Computed values

According to r²SCAN, L12 NbZn3 has a T_c (μ* = 0.10) of 0.00 K and a T_c (μ* = 0.16) of 0.00 K.
At the r²SCAN level, SrPtGe in P213, #198 shows a T_c (μ* = 0.10) of 0.00 K and a T_c (μ* = 0.16) of 0.00 K.
At the PBEsol + spin-orbit coupling level, Hf2Si in I4/mcm, #140 shows a T_c (μ* = 0.10) of 0.00 K and a T_c (μ* = 0.16) of 0.00 K.
According to r²SCAN, Nb4GaC2 in R-3m, #166 has a T_c (μ* = 0.10) of 1.7 K and a T_c (μ* = 0.16) of 0.41 K.
According to r²SCAN, MgCu4In in F-43m, #216 has a T_c (μ* = 0.10) of 0.37 K and a T_c (μ* = 0.16) of 0.00 K.
At the r²SCAN level, CaNi3AgB in P6/mmm, #191 shows a T_c (μ* = 0.10) of 0.00 K and a T_c (μ* = 0.16) of 0.00 K.
According to r²SCAN, MgRhIr2 in Imm2, #44 has a T_c (μ* = 0.10) of 0.00 K and a T_c (μ* = 0.16) of 0.00 K.
According to PBEsol + spin-orbit coupling, BaAuGa in P213, #198 has a T_c (μ* = 0.10) of 0.00 K and a T_c (μ* = 0.16) of 0.00 K.